DFT results

crystal & space group & case & functional & remark & result \\
\hline
LaYFe2CGe2 & No. 8 & neutral V_Ge (site 1 of 2), 28-atom cell, from the pure elements & DFT (PBEsol) & - & formation energy 3.64 eV \\
silver tetracyanoborate (AgBC$_4$N$_4$) & P$\bar{4}$3m & Cu at the B position, substitution level 1/4 & HSE06 hybrid DFT & - & substitution energy 4.31 eV \\
Co6Ge2Si & No. 189 & - & r²SCAN+rVV10 & - & density of states within about 0.4 eV of the Fermi level 0.849 states/eV per atom; spin polarisation near the Fermi level -70.90 %; largest spin moment on one atom 1.340 μB \\
ordered RhAsTe0.25Se0.75 & No. 146 & - & DFT (PBEsol) & - & bulk modulus 147 GPa \\
platinum niobium sulfide (PtNb2S6) & No. 12 & - & r²SCAN+D3(BJ) & - & lattice constant a 11.84 Å; lattice constant b 3.271 Å; lattice constant c 9.916 Å; density 5.506 g/cm³; mean distance to the nearest neighbour 2.396 Å; β of the conventional cell 115.8 ° \\
niobium ruthenium germanide (NbRu3Ge2) & No. 123 & (110) surface, 8.5 Å film & r²SCAN+D3(BJ)+SOC & - & work function 4.47 eV \\
Sc3Ir2Sn intermetallic & No. 123 & - & HSE06 hybrid DFT & doubtful: it includes the strain energy of another functional's geometry & formation energy -1.03 eV per atom \\
V6MoFe intermetallic & No. 200 & neutral vanadium-on-Fe antisite, 32-atom cell, from the pure elements & DFT (PBEsol) & - & formation energy 0.84 eV \\